Si, C_Si–Vac_Si center, charge -1, spin 1/2, about Cs symmetry, nucleus: Si with 3 Si at 2.33 to 2.34 Å, with the most spin / r2SCAN on HSE06 geometries / Voronoi atomic spin population ρ: 0.530 electrons
Cl2 (one molecule) on hexagonal bilayer SiO2 (free-standing, no defects) / transition-state theory on HSE06-D3(BJ) on r2SCAN+rVV10 geometries (remark: not checked against measurements; rough, by a factor of ten or more; no tunnelling) / common logarithm of the passage rate in s⁻¹ through one opening from gas at 1 bar and 25 °C: -25.2 / common logarithm of the passage rate in s⁻¹ through one opening from gas at 1 bar and 400 °C: -9.1
gas-phase dissociative ionization e⁻ + SiH2(OMe2) → SiH2 + Me2O⁺ + 2 e⁻ / CCSD(T)//ωB97X-D3(BJ) (remark: not checked against measurements) / reaction threshold energy from thermochemistry at 0 K: 10.74 eV
F_O in amorphous In-Ga-Zn-O (In:Ga:Zn = 3:1:1), at an O site originally bonded to In at 2.10 Å, In at 2.18 Å, In at 2.23 Å, In at 2.40 Å / HSE06 (relaxed in HSE06) (remark: a learned potential made the glass; not checked against measurements; one site in one model) / ΔE_rxn of O vacancy filling (½F2 reference, charge 0 → +1, EF = EC, negative when favored): -4.56 eV / ΔE_rxn of O vacancy filling (½F2 reference, charge +2 → +1, EF = EC, negative when favored): -4.19 eV
the reactant complex of the gas-phase ligand exchange TiF4 + AlH(CH3)2 → TiHF3 + Al(CH3)2F, singlet / r2SCAN-D4//ωB97X-D3(BJ) (remark: not checked against measurements) / enthalpy at 298 K with respect to the infinitely separated reactants: -63.1 kJ/mol
polar Pca2₁ ZrO2 containing Be on 6.25% of cation sites together with compensating O-site vacancies on 3.12% of O sites, stress-free, one quasi-random Zr30Be2O62 cell / r2SCAN (remark: not checked against measurements) / average high-frequency dielectric constant ε∞: 4.84
amorphous In-Zn oxide (In:Zn = 1:3), Zn atom (bonded to 4 O; 3.03 Å from the defect) at an O vacancy holding two H (charge +2; as one H on metal and a hydroxyl; the missing O was bonded to 1 In and 3 Zn; nearest metals Zn at 1.9 Å, Zn at 1.9 Å, In at 2.4 Å, Zn at 2.5 Å and Zn at 3.0 Å) / HSE06 on r2SCAN geometries (remark: such values missed their lab check; a learned potential made the glass) / QCC C_Q for Zn-67: 8.5 MHz
Cl-terminated Si0.5Ge0.5(100)-(2×1) surface with one Cl per dimer atom, etch step (*Ge)(*GeCl)(*Si)SiCl + HCl(g) → (*Ge)(*Si)SiCl2 + *GeHCl (HCl breaking the Si-Ge dimer bond), 1.22 nm² cell / ωB97M-V//r2SCAN+rVV10 (remark: not checked against measurements; one random arrangement of the alloy) / pre-reaction adsorption energy, negative for a bound state: -0.16 eV / energy of the product relative to the separated reactants: -0.21 eV